DFT results

PBEsol ΔSCF on HSE06 geometries gives an As atom (bonded to 3 Ga at 2.43 to 2.44 Å and 1 Al at 2.44 Å; 2.8 Å from the defect's centre; 5.0 Å into the Al0.25Ga0.75As from the interface) at interstitial H (charge -1; 4.8 Å into the Al0.25Ga0.75As from the interface) in a stack of pseudomorphic Al0.25Ga0.75As on GaAs(001) (remark: atoms' shifts narrowly missed their lab check; one small model of the interface; the alloy is an ordered stand-in; includes this model's interface dipole) an As 3d binding energy shift referenced to the average in the interior of defect-free GaAs of -0.41 eV, an initial-state As 3d CLS vs. the mean line of the defect-free GaAs interior of -0.46 eV and a screening part of ΔBE(As 3d) vs. avg. BE inside defect-free GaAs of 0.05 eV.
HSE06 ΔSCF on r²SCAN geometries predicts that Be on Al's site in zinc-blende AlAs (space group F-43m) (charge -1, atom: As with 1 Be at 2.31 Å and 3 Al at 2.45 Å, 2.3 Å from the defect) (remark: such values missed their lab check; one k-point can split like atoms by about 0.3 eV) has a ΔBE(As 3d) vs. defect-free bulk of -0.57 eV.
HSE06 ΔSCF on r²SCAN geometries gives H at an interstitial site next to C replacing As (H$_\text{i}$–C$_\text{As}$) in c-boron arsenide (charge 0, atom: As with 4 B at 2.04 to 2.08 Å, 2.7 Å from the defect) (remark: such values missed their lab check; one k-point can split like atoms by about 0.3 eV) a ΔBE(As 3d) vs. defect-free bulk of 0.16 eV.
PBEsol ΔSCF on HSE06 geometries predicts that an As atom (bonded to 2 Ga at 2.42 to 2.54 Å, 1 Al at 2.51 Å and 1 In at 2.62 Å; 1.5 Å from the defect's centre; 0.7 Å into the In0.5Ga0.5As from the interface) at an As dangling bond (backed by two Ga and one In) with added F (charge -2; 0.7 Å into the amorphous Al2O3 from the interface) in a stack of Al$_{2}$O$_{3}$-on-In$_{0.5}$Ga$_{0.5}$As heterostructure with (110) substrate orientation (remark: atoms' shifts narrowly missed their lab check; one small model of the interface; the alloy is an ordered stand-in; the passivant doesn't stay bonded at the defect; the defect has rebonded away from its first site) has an As 3d binding energy shift referenced to the average in the interior of defect-free In$_{0.5}$Ga$_{0.5}$As of -0.52 eV, an initial-state As 3d CLS vs. the mean line of the defect-free In$_{0.5}$Ga$_{0.5}$As interior of -0.70 eV and a screening part of ΔBE(As 3d) vs. avg. BE inside defect-free In$_{0.5}$Ga$_{0.5}$As of 0.18 eV.
r²SCAN ΔSCF gives As replacing Ge next to Al replacing Ge (As$_\text{Ge}$–Al$_\text{Ge}$) in tetragonal germanium dioxide (charge 0, atom: As with 6 O at 1.80 to 1.87 Å, part of the defect) (remark: such values missed their lab check) an As 3d BE shift referenced to the arsenic-on-germanium defect with charge +1 of -0.42 eV, an initial-state component of the As 3d XPS chemical shift, referenced to arsenic substituting for germanium in the +1 charge state of -0.44 eV and a final-state screening term in ΔE$_{B}$(As 3d) relative to As_Ge(q = +1) of 0.02 eV.
PBEsol ΔSCF on HSE06 geometries predicts that an As atom (bonded to 1 Al at 2.38 Å, 1 As at 2.48 Å and 2 Ga at 2.48 to 2.53 Å; 2.5 Å from the defect's centre; 1.4 Å into the GaAs from the interface) at an As dangling bond (backed by two Ga and one As) (charge -1; 1.2 Å into the GaAs from the interface) in a stack of Al2O3 on As-terminated GaAs(001) (remark: atoms' shifts narrowly missed their lab check; one small model of the interface) has an As 3d chemical shift relative to the same atom in the absence of the defect of -0.47 eV, an initial-state contribution to the As 3d core-level shift relative to the same atom without the defect of -0.48 eV and a contribution of final-state screening to the arsenic 3d XPS shift compared with the same atom without the defect of 0.01 eV.
PBEsol ΔSCF on r²SCAN geometries predicts that Ga on the As site next to As on the Ga site (Ga$_\text{As}$–As$_\text{Ga}$) in zincblende gallium arsenide (space group F$\bar{4}$3m) (charge 0, atom: As with 1 Ga at 2.49 Å and 3 As at 2.49 Å, part of the defect) (remark: such values missed their lab check; one k-point can split like atoms by about 0.3 eV) has a ΔBE(As 3d) vs. defect-free bulk of 1.21 eV.
r²SCAN ΔSCF gives a vacant As site next to Be replacing Ga (Va$_\text{As}$–Be$_\text{Ga}$) in CuAu-I ordered In$_{0.5}$Ga$_{0.5}$As (In and Ga in alternate (001) planes (the real alloy is mostly random), charge +2, atom: As with 1 Be at 2.21 Å, 1 Ga at 2.48 Å and 2 In at 2.62 Å, 2.2 Å from the defect) (remark: such values missed their lab check; one k-point can split like atoms by about 0.3 eV) a ΔBE(As 3d) vs. defect-free bulk of 0.20 eV, an initial-state component of the arsenic 3d XPS chemical shift, referenced to the defect-free host of 0.11 eV and a ΔE$_{B}$(As 3d) due to final-state effects (vs. the pristine host) of 0.09 eV.